Computed values

Pb2Ga2S5 (I-4m2); r2SCAN meta-GGA; magnetization M: 0.0 μ_B/atom
ZrCoGaAl4 (P4/mmm); r2SCAN meta-GGA; magnetization M: 0.0 μ_B/atom
NbSiSb (P4/nmm); r2SCAN+rVV10; calculated density: 7.41 g/cm^3; energy above the lowest-energy combination of other phases: -40 meV atom⁻¹; atomisation energy per atom: 5.29 eV/atom; total density of states (TDOS) at E_F: 0.16 per eV per atom
Li2PdSi2 (R-3m); r2SCAN meta-GGA; theoretical energy gap: 0.0 eV
Ti9Ge (Cmcm); r2SCAN meta-GGA; calculated density: 4.92 g/cm^3; energy above the lowest-energy combination of other phases: 55 meV atom⁻¹; atomisation energy per atom: 4.75 eV/atom; total density of states (TDOS) at E_F: 0.83 per eV per atom
KAg2F7 (C2); r2SCAN meta-GGA; E_f: -1.6 eV/atom
TlMnCrO4 (P21/m); r2SCAN+rVV10; bulk modulus B_0: 84 GPa
disodium dithionate (P321); r2SCAN meta-GGA; volume per atom: 14 Å^3/atom
W2CoNiSi2 (Ama2); r2SCAN meta-GGA; calculated density: 12.40 g/cm^3; atomisation energy per atom: 6.18 eV/atom; total density of states (TDOS) at E_F: 0.33 per eV per atom
Cs2ZrTe3 (Cmcm); DFT (PBE); calculated density: 4.37 g/cm^3; atomisation energy per atom: 3.55 eV/atom
P2SeS2 (Cm); r2SCAN meta-GGA; theoretical smallest direct gap: 2.66 eV
cesium octafluororhenate(VII) (P4/nmm); r2SCAN meta-GGA; magnetization M: 0.0 μ_B/atom